DFT results

Si, Cr at an interstitial site, charge +1, spin 5/2, about Td symmetry, nucleus: Si with 4 Si at 2.35 to 2.36 Å, 4.53 Å from the atom with the most spin, mean of 12 alike by DD-PBE0 on HSE06 geometries -> atomic spin population (Voronoi partitioning) 0.009 electrons
3C-SiC (F-43m), carbon–silicon divacancy (V_C–V_Si), 3C polytype, charge +1, spin 3/2, about C3v symmetry, nucleus: Si with 4 C at 1.88 to 1.89 Å, 4.61 Å from the atom with the most spin, mean of 3 alike by DD-PBE0 on HSE06 geometries (remark: a state with opposed spins is lower; not HSE06's ground state) -> atomic spin population (Voronoi partitioning) 0.007 electrons
monoclinic HfO2 (P2_1/c), F-H pair (F_O–H_i), charge +1, spin 1/2, on the O site with 3 Hf at a mean 2.08 Å, about C1 symmetry, nucleus: Hf with 7 O at 2.06 to 2.25 Å, 3.2 Å from the atom with the most spin by r2SCAN on HSE06 geometries (remark: this charge is never the stable one) -> atomic spin population (Voronoi partitioning) 0.149 electrons